compound & symmetry & system & functional & remark & highest zone-center phonon [cm⁻¹] \\
\hline
GeSi5 & P3m1 & pressure: 3 GPa & Tersoff (force field) & without LO-TO splitting & 547 \\